{"formula": "MnGa2TeSe3", "sg": "P1", "xc": "r2SCAN+rVV10", "VBM-referenced center of mass of the occupied Te 5s partial DOS [eV]": -10.65, "tellurium 5p occupation number per atom": 4.4, "VBM-referenced center of mass of the occupied Te 5p partial DOS [eV]": -2.07, "selenium 4p occupation number per atom": 4.6, "VBM-referenced center of mass of the occupied Se 4p partial DOS [eV]": -2.64}
{"formula": "MgRhZn2", "sg": "P4/mmm, no. 123", "xc": "r2SCAN", "real relative permittivity (n² − k²) at 633 nm": -5.3, "Im(ε) at 633 nm": 6.9}
{"formula": "Ho3Ni6Ga2", "sg": "Im-3m, no. 229", "xc": "r2SCAN", "Fermi-level density of states [per eV per atom]": 0.61}
{"formula": "Cu2Al", "sg": "P-3m1", "xc": "r2SCAN", "imaginary part of the interband dielectric function at 3 eV": 16, "imaginary part of the interband dielectric function at 5 eV": 6.4}